Calculated properties

Pt2 Y1 Zn1 [Pnma, orthorhombic]
functional: r²SCAN
theoretical Eg: 0.00 eV

Ca1 Co2 O14 P4 [P1, triclinic]
functional: HSE06
theoretical Eg: 2.51 eV

Co1 F1 Na2 O4 P1 [Pbcn, orthorhombic]
functional: HSE06
theoretical Eg: 4.88 eV

Er1 Na4 Pm3 S8 [R-3m, rhombohedral]
functional: HSE06
remark: 4f levels left out
theoretical Eg: 3.07 eV

Al2 La3 Sn4 [C2/m, monoclinic]
functional: r²SCAN
theoretical Eg: 0.00 eV

Fe1 La2 O6 Pd1 [C2/m, monoclinic]
functional: HSE06
theoretical Eg: 1.57 eV

Al1 Bi3 O11 Sb2 [Pc, monoclinic]
functional: HSE06
theoretical Eg: 4.29 eV

Ba3 Te2 [R-3m, rhombohedral]
functional: HSE06
theoretical Eg: 0.00 eV

Ba2 Cu1 F6 [C2/m, monoclinic]
functional: r²SCAN+U
theoretical Eg: 3.08 eV

K2RuCl4F2 [C2/m]
functional: HSE06
theoretical Eg: 2.41 eV

Ba2 O7 P1 V1 [Cm, monoclinic]
functional: r²SCAN
theoretical Eg: 3.66 eV

Rb2BiNpSe4 [P2/m]
functional: HSE06
theoretical Eg: 1.93 eV

calcium hexaaluminate [P63/mmc, hexagonal]
functional: HSE06
theoretical Eg: 6.39 eV

Au1 C2 S1 V4 [P-6m2, hexagonal]
functional: r²SCAN
theoretical Eg: 0.00 eV

Ce2 Ge1 Ir4 Si3 [P-4m2, tetragonal]
functional: r²SCAN
theoretical Eg: 0.00 eV

CsSrI3 [Cmcm]
functional: HSE06
theoretical Eg: 4.77 eV